Compound  Symmetry  Functional  Heat of formation [eV/atom]
AuSnSb  P2_13  PBEsol  -0.2